- LaTaFe4Si4 [C2/m]: WC N(E) within ~0.2 eV of E_F 0.828 states/eV per atom
- VF2Cl [P4/mmm, no. 123]: DFT-PBE N(E) within ~0.2 eV of E_F 0.856 states/eV per atom, ⟨v_F⟩ 1.660 10⁵ m/s, spin polarization near the Fermi level 100 %, largest atomic spin magnetic moment 1.805 μ_B